LDA run on Al8 In1 N12 Sc1 Y2 (space group Cm, #8) finished: calculated electronic band gap = 2.71 eV
HSE03 run on Ge1 O6 Si2 (space group C2, #5) finished: calculated electronic band gap = 6.40 eV